First-principles data

| Compound | Space group | System | Method | Remark | Result |
|---|---|---|---|---|---|
| loss of one O atom from adsorbed WOI2 to the W(110) surface, leaving WI2* and O* | - | - | harmonic transition-state theory on rev-vdW-DF2 | this method missed its lab check on barriers; further bonds break past the saddle | log10 of the forward rate constant in s⁻¹ (200 °C) 3.9; log10 of the forward rate constant in s⁻¹ (300 °C) 5.3; log10 of the forward rate constant in s⁻¹ (400 °C) 6.3 |
| LuNi2Si2 | I4/mmm, tetragonal | - | RPBE + Boltzmann transport | the same calculation in r2SCAN missed its lab check | phonon-limited resistivity at 373 K (along a) 27.4 μΩ cm; phonon-limited resistivity at 373 K (along c) 14.9 μΩ cm; phonon-limited resistivity at 373 K (averaged over directions) 21.4 μΩ cm |
| gas-phase ion-pair formation e⁻ + 2-C4F6 → CF3CCCF2⁺ + F⁻ + e⁻ | - | parent molecule: hexafluoro-2-butyne | B2GP-PLYP-D3(BJ)//ωB97X-D3(BJ) | not checked against measurements | thermochemical threshold energy at 0 K 10.07 eV |
| low-density a-InGaZnO4 (ρ = 5.24 g/cm³) | - | Ga atom (bonded to 4 O; 3.46 Å from the defect) at an O vacancy holding two H (charge +2; as one H on metal and a hydroxyl; the missing O was bonded to 2 In and 2 Zn; nearest metals Zn at 1.9 Å, Zn at 2.0 Å, In at 2.3 Å, In at 2.7 Å and Ga at 3.5 Å) | DFT (r2SCAN) | such values missed their lab check; a learned potential made the glass | quadrupole coupling C_Q of ⁷¹Ga 16.6 MHz; field-gradient asymmetry η 0.12 |